Calculated properties

formula & space group & method & result \\
\hline
Ca$_{2}$Au$_{2}$SbAs & P3m1 & HSE & calculated SOC-corrected band gap 0.00 eV \\
népouite (nickel silicate hydroxide) & P31m & r2SCAN+U+rVV10 & 2p orbital population per O atom (occupied states) 5.2; occupied O 2p band centre relative to the VBM -4.52 eV \\
Ba$_{2}$SiSe$_{2}$S$_{2}$ & P2$_{1}$/m & r2SCAN+rVV10 & mean atomic volume 28.1 Å³ per atom \\
TmSnGe & Cmcm & r²SCAN & distance between nearest germanium atoms 2.63 Å; distance between nearest tin atoms 2.92 Å; shortest Tm–Ge distance 2.99 Å \\